[harmonic transition-state theory on rev-vdW-DF2] the reaction Ru(C6H6)(chd)* → Ru(C6H6)* + chd* on Ru(10-15) precovered with 11.8 H per nm², 1.69 nm² cell, chd: 1,3-cyclohexadiene (remark: this method missed its lab check on clean surfaces' barriers; an adsorbate's ring lies on the surface, and has nearly left its metal; DFT didn't follow the whole path; may be too fast, as any rise to the separated fragments isn't counted): log10 k_fwd (s⁻¹) at 200 °C = 8.9, log10 k_fwd (s⁻¹) at 300 °C = 9.8, log10 k_fwd (s⁻¹) at 400 °C = 10.4
[harmonic transition-state theory on rev-vdW-DF2] NH₂N* dissociation to NHN* + H* at the (100) surface of iridium (remark: this method missed its lab check on barriers): log10 k_fwd (s⁻¹) at 200 °C = 5.5, log10 k_fwd (s⁻¹) at 300 °C = 6.7, log10 k_fwd (s⁻¹) at 400 °C = 7.6, log10 k_b (s⁻¹ per site, unit coverages) at 300 °C = 1.1